Computed values

According to r2SCAN+rVV10, TaSiSe in P4/nmm has an exfoliation energy (E_exf) of 27.0 meV Å⁻², an exfoliation energy per atom of 52 meV per atom, a monolayer density of states at the Fermi level of 0.36 per eV per atom, a work function W of the 2D sheet of 4.46 eV and a vertical distance between the top and bottom atoms of a layer of 6.48 angstrom.
According to r2SCAN with HSE06 band edges, Mn on Sc's site in cubic Sc2O3 in Ia-3 (site 24d at 0.29 0 0.25, in the growth that favours it most) has a formation energy for E_F in the middle of the band gap of 0.39 eV.
At the DFT-r2SCAN level, BiZn2VO6 in P-1 shows a heat of formation of -1.92 eV/atom.
According to DFT-r2SCAN, a dilute As solute in SrRh2Ge2 in I4/mmm (remark: it replaces Ge) has a solution energy referenced to the solute chemical potential at saturation of -0.08 eV and a ΔV of 0.5 Å³ per solute atom.
According to r2SCAN+rVV10 with HSE06 band edges, a selenium-site vacancy in ordered W0.5Mo0.5Se2 in P-3m1 (Wyckoff 2d, x = 1/3, y = 2/3, z = 0.44, chemical potentials most favourable to this defect) has a formation energy for E_F in the middle of the band gap of 2.15 eV.
According to DFT-HSE06, a (1 0 0)-oriented YWN3 surface in P2_1/m (terminated by N over Y, from the bulk band edges) has a VBM depth below vacuum of 5.51 eV.
According to r2SCAN with HSE06 band edges, F on O's site in La3InO6 in Cmc21 (site 8b at 0.16 0.01 0.27, in the growth that favours it most) (remark: further charges may be stable) has a formation energy at the VBM for charge state +1 of -2.56 eV.
At the r2SCAN with HSE06 band edges level, Na on Sr's site in Li2SrGeS4 in I-42m (in the growth that favours it most) shows a formation energy at the VBM for charge state +1 of 1.02 eV, a formation energy at the VBM for charge state 0 of 1.06 eV and a formation energy at the VBM for charge state -1 of 1.47 eV.
According to DFT-r2SCAN, the (11-20) surface of AgAl3(BO3)4 in R32 (ending in O over 2 O and Al and, on the other side, ending in 4 O over 2 Al) has a surface energy averaged over both terminations of 1.29 J/m^2 and an average tensile surface stress (τ_11 + τ_22)/2 of 1.5 N/m.
According to r2SCAN with HSE06 band edges, a magnesium-site vacancy in La2MgGeO6 in R-3 (remark: further charges may be stable) has a (+4/+2) CTL above the VBM of 0.52 eV, a (+4/+2) CTL below the CBM of 5.47 eV, a (+2/-2) CTL above the VBM of 1.05 eV and a (+2/-2) CTL below the CBM of 4.94 eV.
According to r2SCAN+rVV10 with HSE06 band edges, selenium on the cadmium site in ordered Cd0.5Zn0.5Se in P3m1 (at the allowed chemical potentials that minimize its formation energy) (remark: further charges may be stable) has a formation energy for E_F in the middle of the band gap of 1.47 eV.
According to DFT-r2SCAN, a (10-10)-oriented HfCo6Ge6 surface in P6/mmm (terminated by HfCo2Ge2 over 2 Ge and, on the other side, terminated by 2 Ge over 4 Co) has a surface energy averaged over both terminations of 1.79 J/m^2 and an average tensile surface stress (τ_11 + τ_22)/2 of 1.8 N/m.
At the DFT-r2SCAN level, the (110) surface of Sc2WO6 in P42/mnm (ending in O over 2 O) shows a change in distance of the outermost O atoms from the slab midplane on relaxation of 0.09 angstrom.
At the DFT-HSE06 level, a (1 1 0)-oriented CaTi5O11 surface in Pnma (terminated by O over half a layer of Ti, 3 O, Ti, O, CaO2, Ti, half a layer of Ti, O, 2 O, Ti and O, from the bulk band edges) shows an EA of 3.70 eV.
At the DFT-r2SCAN level, a (11-22)-oriented HfPdGa surface in P-62c (terminated by Pd over HfPd) shows a work function Φ of 4.15 eV.
At the DFT-HSE06 level, a thulium-on-barium substitution in Ba2OTe in P4/nmm (at (0.75, 0.25, 0), Wyckoff 2a) (remark: 4f levels left out) shows a (+1/0) CTL above the VBM of 2.58 eV and a (+1/0) CTL below the CBM of 0.02 eV.
According to r2SCAN+rVV10, a (1 0 -1)-oriented Bi4As3S surface in Pm (terminated by 2 Bi over AsS and, on the other side, terminated by 2 As over 2 Bi) has a surface energy averaged over both terminations of 0.48 J/m^2 and an average tensile surface stress (τ_11 + τ_22)/2 of 1.0 N/m.
According to r2SCAN+U, the (11-1) surface of SrV(AsO4)2 in C2/m (ending in O over Sr, from the bulk band edges) has a VBM depth below vacuum of 5.92 eV.
At the r2SCAN with HSE06 band edges level, hydrogen at an interstitial site in theta-AlF3 shows a FWHM at 300 K of the luminescence from hole capture by a centre of charge -1 of 1.24 eV.
At the r2SCAN with HSE06 band edges level, a gallium interstitial in Ga2AlN3 in Imm2 shows a 0–0 transition energy for hole capture starting from charge state +1 of 2.60 eV, a lattice relaxation energy for hole capture by the +1 charge state of 0.97 eV, an avg. phonon energy (h⁺ capture at q = +1) of 55 meV, a lower bound on the Huang–Rhys factor S for hole capture in charge state +1 of 17.7, a crossing-point barrier for nonradiative multiphonon hole capture by the center in charge state +1 of 0.68 eV and an emission peak energy for radiative hole capture in charge state +1 of 1.63 eV.
According to r2SCAN with HSE06 band edges, an aluminum-on-silicon substitution in moganite (SiO2) (site (0.17, 0.25, 0.15), multiplicity 8, Wyckoff letter f) (remark: further charges may be stable) has a no. of unpaired electrons for defect charge 0 of 1 and a no. of unpaired electrons for defect charge -1 of 0.00.
According to DFT-r2SCAN, a (10-10)-oriented ordered CuIn0.5Ga0.5O2 surface in P-3m1 (terminated by CuO2 over InGa, from the bulk band edges) has a VBM depth below vacuum of 5.07 eV.
According to r2SCAN with HSE06 band edges, a palladium-site vacancy in BiCuPdSe3 in P2_12_12_1 has a 0–0 transition energy for hole capture starting from charge state +1 of 0.62 eV, a lattice relaxation energy for hole capture by the +1 charge state of 0.11 eV, an avg. phonon energy (h⁺ capture at q = +1) of 12 meV, a lower bound on the Huang–Rhys factor S for hole capture in charge state +1 of 9.2, a crossing-point barrier for nonradiative multiphonon hole capture by the center in charge state +1 of 0.61 eV and an emission peak energy for radiative hole capture in charge state +1 of 0.51 eV.
At the DFT-HSE06 level, a fluorine-on-oxygen substitution in BaCO3 in Pmmn (4e site (0.25, 0.55, 0.63)) (remark: further charges may be stable) shows a (+1/-1) CTL above the VBM of 3.66 eV and a (+1/-1) CTL below the CBM of 2.81 eV.
According to DFT-HSE06, a fluorine-on-sulfur substitution in SbPS4 in P-1 (crystallographic site 2i, (x, y, z) = (0.24, 0.63, 0.66)) has a (+1/-1) CTL above the VBM of 1.69 eV and a (+1/-1) CTL below the CBM of 1.06 eV.
According to DFT-r2SCAN, As at infinite dilution in Mg2Cu3Si in P6_3/mmc (remark: it replaces Si) has a solution energy referenced to the solute chemical potential at saturation of 0.80 eV and a ΔV of 3.8 Å³ per solute atom.
According to r2SCAN+rVV10, a chemically disordered alloy of V0.267Hg0.733Se in F-43m has an average first-neighbour Hg–Se interatomic distance of 2.68 angstrom and an average first-neighbour V–Se interatomic distance of 2.49 angstrom.
At the r2SCAN with HSE06 band edges level, an antimony-on-tin substitution in ordered BeSn0.5Ge0.5As2 in I-4 (at the allowed chemical potentials that minimize its formation energy) shows a formation energy at the VBM for charge state +1 of 0.13 eV and a formation energy at the VBM for charge state 0 of 1.10 eV.
According to DFT-r2SCAN, a (1 1 -1)-oriented Bi2Te2O7 surface in C2/m (terminated by BiO2 over Te) has a tensile surface stress τ averaged over in-plane directions of 0.6 N/m.
According to DFT-r2SCAN, a (1 0 1)-oriented Sr2ZnO3 surface in Pnma (terminated by Sr over 2 O and Sr) has a filled surface-state level above E_v of 0.29 eV, an energy separation of unfilled surface states below the conduction-band bottom of 1.67 eV and a tensile surface stress τ averaged over in-plane directions of -0.4 N/m.
According to r2SCAN with HSE06 band edges, Al on Zn's site in La2ZnPdO6 in P21/c (remark: further charges may be stable) has a no. of unpaired electrons for defect charge +1 of 0.00 and a no. of unpaired electrons for defect charge 0 of 1.
According to DFT-r2SCAN, a chemically disordered alloy of Te0.778Si2.222N4 in P1 (remark: The cell didn't keep the structure that is given, since its atoms moved up to 2.0 Å from their sites and the atoms of one kind of site moved 0.86 Å together, so its values are those of a distorted form) has a cell volume per atom of 12.1 Å³ per atom.